With r2SCAN, we obtain for CsGeBiI6 (P312) (remark: doubtful) a hole mass (harmonic mean over directions) of 6.330 m_e.
Calculations on CrPt6In (P4/mmm) with optB88-vdW (remark: doubtful: it includes the strain energy of another functional's geometry) yield a formation energy of -0.26 eV per atom.
Calculations on CsHgTlCl6 (P312) ([11-20] axis strained by +3%, remaining dimensions unchanged) with PET-MAD-S 1.6 (machine-learned potential) yield an energy relative to the unstrained cell of 2.540 meV/atom and a uniaxial stress, positive in tension of 0.736 GPa.
With WC, we obtain for Hf2Sn (I4/mmm) (+1.5% isotropic strain within the (001) plane) a calculated band gap of 0.00 eV.
Calculations on Pd2Si (P-62m) (+2% biaxial strain in the (10-10) plane) with r2SCAN+rVV10 yield a density of states within about 0.2 eV of the Fermi level of 0.207 states/eV per atom, an energy relative to the unstrained cell of 4.867 meV/atom and a mean in-plane stress, positive in tension of 2.705 GPa.
With HSE06+D3(BJ), we obtain for HfVSnS6 (P3m1) (magnetic ordering: ferromagnetic) a net magnetic moment of 0.11 μB per atom.
Calculations on Si (C2/m) (+3.6% biaxial strain in (010), no Poisson relaxation) with WC yield a hole mass (harmonic mean over directions) of 0.245 m_e. Experiment gives unstrained Si (diamond, Fd-3m) a hole mass of 0.5 m_e (298 K).
With TPSS, we obtain for Ti2CuAl (Pmmm) (+3% isotropic strain within the (001) plane) a density of states within about 0.2 eV of the Fermi level of 0.835 states/eV per atom.
Calculations on TiTaO4 (P2_1/c) with MS0 (remark: doubtful: it includes the strain energy of another functional's geometry) yield a formation energy of -3.05 eV per atom.
With N12, we obtain for Pb5Ge4Si7 (Pm) (lattice fixed to that of Sn5Ge4Si7) a density of states within about 0.4 eV of the Fermi level of 0.286 states/eV per atom.
With r2SCAN, we obtain for VCr2InB4 (Pmmm) a volume of 9.6 Å³ per atom.
With HSE06, we obtain for La2CuN3 (Immm) (+2.4% biaxial strain in (100), no Poisson relaxation) a calculated band gap of 0.00 eV.
Calculations on C4H3BrN2 (P2_1/c) with LDA yield a mean electron effective mass of 4.12 electron masses.
With r2SCAN+D3(BJ), we obtain for orthorhombic benzene (C6H6) a mean electron effective mass of 1.68 electron masses.
Calculations on Rb2InBiCl6 (Fm-3m) with r2SCAN yield a volume of 35.6 Å³ per atom.
With PBEsol, we obtain for Fe3CoPdMn (P3m1) (at 5 GPa) a net magnetic moment of 1.91 μB per atom.
Calculations on MgTaOs2 (P4/mmm) with PBEsol+SOC yield a bulk modulus of 210 GPa.
Calculations on KScHfTiO6 (F-43m) with r2SCAN yield a volume of 12.4 Å³ per atom.
Calculations on Ag2In2STe3 (C2) with MACE-MPA-0 (machine-learned potential) yield a volume of 32.4 Å³ per atom.
Calculations on Co4CdIn3 (P4/mmm) (lattice fixed to that of Co4ZnIn3) with r2SCAN yield a mean distance to the nearest neighbour of 2.606 Å and a mean distance from the Cd site to its 8 nearest neighbours of 2.643 Å.
Calculations on Si2H2Cl4 (P2_1/c) with HISS+SOC yield a calculated smallest direct gap of 6.412 eV.
With MACE-MPA-0 (machine-learned potential), we obtain for Ir2RhCo4Ni (P4/mmm) a shear modulus (Hill average) of 135.5 GPa, a Young's modulus (Hill average) of 342.4 GPa, an elastic constant C11 of 377.2 GPa, an elastic constant C12 of 166.2 GPa, an elastic constant C13 of 179.9 GPa and an elastic constant C33 of 368.6 GPa.
With PBEsol, we obtain for La2BiTe (Cmme) (-0.75% biaxial strain in the (001) plane) a density of states within about 0.4 eV of the Fermi level of 0.519 states/eV per atom, an energy relative to the unstrained cell of 1.243 meV/atom and a mean in-plane stress, positive in tension of -0.781 GPa.
Calculations on C14H4Te12 (P-1) (at 1.5 gigapascals) with HSE06+D3(BJ) yield a calculated smallest direct gap of 0.750 eV.